HSE06 predicts that tetragonal (P42/nmc) HfO2:Pb with Pb at a cation-site fraction of 3.12% and compensating V_O at an O-site fraction of 1.56% (stress-free, one quasi-random Hf31PbO63 cell) (remark: not checked against measurements; the tetragonal cell is distorted, and is tetragonal only on average) has a calculated band gap (counting any defect levels) of 5.05 eV.

r2SCAN+rVV10 gives vacancy-compensated Mg-doped HfO2 (monoclinic, P21/c) with 3.12% Mg on cation sites and 1.56% vacancies on O sites (clamped to the polar phase's (111) plane at -2% biaxial strain, in its own lowest orientation, one quasi-random Hf31MgO63 cell) (remark: not checked against measurements; the monoclinic phase is strongly distorted) a calculated band gap (counting any defect levels) of 4.47 eV.

DD-PBE0 on r2SCAN+rVV10 geometries predicts that a perovskite SrTiO3 supercell of 4 formula units with 1 Ti replaced by Y and another 1 by Nb (lowest arrangement found, stress-free, space group P1) (remark: not checked against measurements) has a calculated band gap of 4.54 eV.

HSE06 on r2SCAN+rVV10 geometries gives polar o-Hf0.5Zr0.5O2 co-doped on the cation sublattice with Lu (12.5%) and Nb (12.5%) (stress-free, one quasi-random Hf12Zr12Lu4Nb4O64 cell, uniform polarization reversal with oxygen crossing the cation planes, through Pbcm) a calculated band gap (at the transition state) of 4.54 eV.